Computed values

ZnGaSnSb3 (Imm2, no. 44) by r²SCAN+rVV10 => ratio of bulk to shear moduli (K/G) 1.82, longitudinal acoustic velocity 3.97 km/s, sound velocity vT (shear mode) 2.24 km/s, average sound speed v_avg 2.49 km/s, characteristic Debye temperature Θ 237 K, minimum lattice thermal conductivity κ_min 0.48 W/(m·K)
Sc3Au4Ge2 (P-62m, no. 189) by r²SCAN (remark: metallic, and in good metals electrons carry most of the heat) => ratio of bulk to shear moduli (K/G) 3.50, longitudinal acoustic velocity 3.99 km/s, sound velocity vT (shear mode) 1.81 km/s, average sound speed v_avg 2.05 km/s, characteristic Debye temperature Θ 230 K, minimum lattice thermal conductivity κ_min 0.60 W/(m·K)
CaGa2Bi2 (R-3m, no. 166) by r²SCAN+rVV10 (remark: metallic, and in good metals electrons carry most of the heat) => ratio of bulk to shear moduli (K/G) 1.74, longitudinal acoustic velocity 3.38 km/s, sound velocity vT (shear mode) 1.93 km/s, average sound speed v_avg 2.14 km/s, characteristic Debye temperature Θ 206 K, minimum lattice thermal conductivity κ_min 0.42 W/(m·K)
Na2AuSn3 (P63/mmc, no. 194) by r²SCAN (remark: metallic, and in good metals electrons carry most of the heat) => ratio of bulk to shear moduli (K/G) 2.07, longitudinal acoustic velocity 3.25 km/s, sound velocity vT (shear mode) 1.76 km/s, average sound speed v_avg 1.96 km/s, characteristic Debye temperature Θ 198 K, minimum lattice thermal conductivity κ_min 0.43 W/(m·K)
Ga2Al2GeO8 (C2/m, no. 12) by r²SCAN => ratio of bulk to shear moduli (K/G) 2.01, longitudinal acoustic velocity 8.01 km/s, sound velocity vT (shear mode) 4.38 km/s, average sound speed v_avg 4.88 km/s, characteristic Debye temperature Θ 664 K, minimum lattice thermal conductivity κ_min 1.9 W/(m·K)
LaRuO4F (C2/m, no. 12) by r²SCAN => ratio of bulk to shear moduli (K/G) 3.71, longitudinal acoustic velocity 3.98 km/s, sound velocity vT (shear mode) 1.77 km/s, average sound speed v_avg 2.00 km/s, characteristic Debye temperature Θ 226 K, minimum lattice thermal conductivity κ_min 0.61 W/(m·K)
LaScSn (I4/mmm, no. 139) by r²SCAN (remark: metallic, and in good metals electrons carry most of the heat) => ratio of bulk to shear moduli (K/G) 1.61, longitudinal acoustic velocity 4.37 km/s, sound velocity vT (shear mode) 2.55 km/s, average sound speed v_avg 2.83 km/s, characteristic Debye temperature Θ 272 K, minimum lattice thermal conductivity κ_min 0.55 W/(m·K)
LaZn2Al (Cmcm, no. 63) by r²SCAN (remark: metallic, and in good metals electrons carry most of the heat) => ratio of bulk to shear moduli (K/G) 1.48, longitudinal acoustic velocity 4.71 km/s, sound velocity vT (shear mode) 2.81 km/s, average sound speed v_avg 3.11 km/s, characteristic Debye temperature Θ 337 K, minimum lattice thermal conductivity κ_min 0.76 W/(m·K)
Ti5AuGa4 (P4/mmm, no. 123) by r²SCAN (remark: metallic, and in good metals electrons carry most of the heat) => ratio of bulk to shear moduli (K/G) 1.74, longitudinal acoustic velocity 5.51 km/s, sound velocity vT (shear mode) 3.14 km/s, average sound speed v_avg 3.49 km/s, characteristic Debye temperature Θ 415 K, minimum lattice thermal conductivity κ_min 1.0 W/(m·K)
NiAuSe4 (P2/m, no. 10) by r²SCAN (remark: metallic, and in good metals electrons carry most of the heat) => ratio of bulk to shear moduli (K/G) 1.53, longitudinal acoustic velocity 3.29 km/s, sound velocity vT (shear mode) 1.95 km/s, average sound speed v_avg 2.16 km/s, characteristic Debye temperature Θ 231 K, minimum lattice thermal conductivity κ_min 0.52 W/(m·K)
Ag2CrTe4 (Imma) by r²SCAN+rVV10 (remark: metallic, and in good metals electrons carry most of the heat) => ratio of bulk to shear moduli (K/G) 5.29, longitudinal acoustic velocity 3.22 km/s, sound velocity vT (shear mode) 1.25 km/s, average sound speed v_avg 1.42 km/s, characteristic Debye temperature Θ 140 K, minimum lattice thermal conductivity κ_min 0.35 W/(m·K)
Mo3Te4 (R-3, no. 148) by r²SCAN (remark: metallic, and in good metals electrons carry most of the heat) => ratio of bulk to shear moduli (K/G) 2.58, longitudinal acoustic velocity 2.78 km/s, sound velocity vT (shear mode) 1.41 km/s, average sound speed v_avg 1.58 km/s, characteristic Debye temperature Θ 158 K, minimum lattice thermal conductivity κ_min 0.35 W/(m·K)
As2S5 (C2/c, no. 15) by r²SCAN+rVV10 => ratio of bulk to shear moduli (K/G) 2.31, longitudinal acoustic velocity 2.90 km/s, sound velocity vT (shear mode) 1.52 km/s, average sound speed v_avg 1.70 km/s, characteristic Debye temperature Θ 173 K, minimum lattice thermal conductivity κ_min 0.38 W/(m·K) [measured: As2S5 (amorphous): longitudinal speed of sound 2.22 km/s]
Sr3Cu4Zn4 (Immm, no. 71) by r²SCAN (remark: metallic, and in good metals electrons carry most of the heat) => ratio of bulk to shear moduli (K/G) 3.36, longitudinal acoustic velocity 3.65 km/s, sound velocity vT (shear mode) 1.69 km/s, average sound speed v_avg 1.90 km/s, characteristic Debye temperature Θ 204 K, minimum lattice thermal conductivity κ_min 0.51 W/(m·K)
Co2Ni (I4/mmm) by r²SCAN (remark: metallic, and in good metals electrons carry most of the heat) => ratio of bulk to shear moduli (K/G) 2.00, longitudinal acoustic velocity 6.24 km/s, sound velocity vT (shear mode) 3.42 km/s, average sound speed v_avg 3.81 km/s, characteristic Debye temperature Θ 515 K, minimum lattice thermal conductivity κ_min 1.5 W/(m·K)
Sr2Ag3Sn (Cm, no. 8) by r²SCAN (remark: metallic, and in good metals electrons carry most of the heat) => ratio of bulk to shear moduli (K/G) 2.32, longitudinal acoustic velocity 3.32 km/s, sound velocity vT (shear mode) 1.74 km/s, average sound speed v_avg 1.94 km/s, characteristic Debye temperature Θ 194 K, minimum lattice thermal conductivity κ_min 0.42 W/(m·K)